First-principles data

According to r2SCAN+rVV10, Ba(NH2)I (Pnma) has a magnetic moment per atom of 0.00 μB per atom. According to r2SCAN+rVV10, BrLuO (R-3m, no. 166) has a magnetic moment per atom of 0.00 μB per atom. At the r2SCAN+rVV10 level, BrSbTe (Pnma, no. 62) shows a formation energy of -0.38 eV atom⁻¹. According to hybrid DFT (HSE06), GaLiMn<sub>4</sub>Se<sub>6</sub> (P6<sub>3</sub>, no. 173) has an atomic volume of 25.2 Å³ per atom. According to r2SCAN+rVV10, AlAs<sub>2</sub>O<sub>6</sub>Tl (R3, no. 146) has a magnetic moment per atom of 0.00 μB per atom. According to PBEsol, harmonic, RbAl3F10 (P4/mbm) has a lowest zone-centre optic phonon wavenumber calculated with PBEsol (negative when imaginary) of -11 cm⁻¹, an ω<sub>max</sub>(Γ) (PBEsol, no NAC) of 750 cm⁻¹, a minimum phonon wavenumber over wave vectors that double the unit cell (DFT-PBEsol, negative when imaginary) of -36 cm⁻¹, a most negative imaginary-mode wavenumber calculated with the PBEsol functional (0 if none) of -36 cm⁻¹ and an upper edge of the PBEsol phonon spectrum of 786 cm⁻¹. According to DFT (r2SCAN), Cu<sub>2</sub>PdPt (Fm-3m, no. 225) has a crystal density of 13.37 g/cm3, a formation energy with respect to competing phases of 20 meV/atom, a crystal binding energy relative to isolated atoms of 4.53 eV atom⁻¹ and a N(E<sub>F</sub>) of 0.96 per eV per atom. At the LDA against the same mixture level, GdMgPd<sub>2</sub> (Fm-3m, no. 225) (compare: mixture) shows a LDA decomposition energy (compound minus competing-phase mixture) of 50 meV/atom.